Task: estimate the HSE06 hybrid DFT result for CdMgS3Zn(010) surface [Imm2] (7.9 Å thick film).
Answer: nearest-neighbor distance averaged over all atoms 2.370 Å, film thickness measured between the outermost atomic centers 6.367 Å and shortest interatomic contact 2.298 Å